{"formula": "TiMo6", "sg": "Fmmm, orthorhombic", "case": "(001) surface, thickness t = 15.4 Å", "xc": "PBEsol", "WF [eV]": 4.64}
{"formula": "MgTiPtPd", "sg": "F-43m", "case": "neutral Pt-on-Pd antisite, 32-atom cell, from the pure elements", "xc": "PET-OMat-S (machine-learned potential)", "energy of formation [eV]": -0.40}
{"formula": "EuCoGe3", "sg": "I4mm, tetragonal", "case": "(100) surface, thickness t = 4.2 Å", "xc": "HSE06", "remark": "doubtful: it includes the strain energy of another functional's geometry", "surface energy per unit area [J/m²]": 0.74}
{"formula": "NbW2", "sg": "Cmmm, orthorhombic", "case": "(100) surface, thickness t = 8.0 Å", "xc": "r2SCAN", "WF [eV]": 4.12}
{"formula": "Ag3Sc2AlO6", "sg": "C2/m, monoclinic", "xc": "HSE06", "photon energy at which the absorption coefficient reaches 10 μm⁻¹ [eV]": 4.132, "reflectance at 589 nm [%]": 15.24, "refractive index at 589 nm": 2.281, "extinction coefficient k at 589 nm": 0.000, "refractive index at 193 nm": 1.898, "extinction coefficient k at 193 nm": 1.321}
{"formula": "La3Ru2Sn7", "sg": "P2/m, monoclinic", "case": "In at the Sn position (site 3 of 4), 1 of 14 replaced", "xc": "r2SCAN+SOC", "DOS within ~0.4 eV of EF [states/eV per atom]": 0.597}
{"formula": "L12 trinickel silicide", "case": "Fe at the Si position, 1 of 8 replaced", "xc": "HSE06", "DOS within ~0.4 eV of EF [states/eV per atom]": 0.215, "degree of spin polarisation around EF [%]": 45.30, "total magnetization of the cell [μB]": 11.65, "largest on-site spin moment [μB]": 3.517}
{"formula": "CdZn2SeTe2", "sg": "I-4m2, tetragonal", "case": "(100) surface, thickness t = 8.6 Å", "xc": "r2SCAN+D4", "calculated energy band gap [eV]": 1.77}
{"formula": "YNiP", "sg": "P63/mmc, hexagonal", "case": "neutral Ni-on-Y antisite defect (site 1 of 2), 36-atom supercell, referenced to the pure elements", "xc": "SOGGA11", "remark": "doubtful: it includes the strain energy of another functional's geometry", "energy of formation [eV]": 3.78}
{"formula": "Ge2SeTe", "sg": "Pmc21", "case": "sheet, 2 layers", "xc": "HSE12", "remark": "doubtful", "VBM depth below vacuum [eV]": 4.41}
{"formula": "Mg6CdZnS8", "sg": "P4/mmm, tetragonal", "case": "As at the S position (next to 6 Mg), 1 of 16 replaced", "xc": "r2SCAN+D3(BJ)", "remark": "doubtful", "total magnetization of the cell [μB]": 0.333, "largest on-site spin moment [μB]": 0.140}
{"formula": "Pt8In2P", "sg": "Cmmm, orthorhombic", "case": "Sn at the In position, 1 of 6 replaced", "xc": "r2SCAN", "energy of substitution [eV]": 0.19}